DFT results

[r2SCAN on HSE06 geometries] Si, sulfur at a substitutional site, charge +1, spin 1/2, about Td symmetry, nucleus: Si with 4 Si at 2.35 to 2.36 Å, 4.5 Å from the atom with the most spin, mean of 6 alike (remark: the isotropic part lacks core polarization): isotropic hyperfine interaction with the ²⁹Si nucleus = -3.33 MHz, ²⁹Si anisotropic hyperfine parameter b (with A∥ = a + 2b) = 0.10 MHz
[r2SCAN on HSE06 geometries] 4H-SiC (P6₃mc, no. 186), scandium–oxygen complex (Sc_Si–Oᵢ), 4H polytype, charge +1, spin 1, on the quasi-cubic site of Si, about C1 symmetry, nucleus: Si with 1 O at 1.68 Å and 3 C at 1.84 to 1.86 Å, 2.63 Å from the atom with the most spin (remark: the ground state is unsure; the isotropic part lacks core polarization): isotropic hyperfine interaction with the ²⁹Si nucleus = -17.2 MHz, ²⁹Si anisotropic hyperfine parameter b (with A∥ = a + 2b) = -1.98 MHz